First-principles data

| formula | space group | system | method | result |
|---|---|---|---|---|
| trigonal ordered Ga0.5Al0.5As | P3m1 | (11-20) face, 8.0 Å thick layer | PBEsol | calculated direct gap E_g,dir 1.613 eV |
| monoclinic WMo6 | C2/m | (100) face, 9.0 Å thick layer | r2SCAN | calculated band-gap energy 0.0 eV |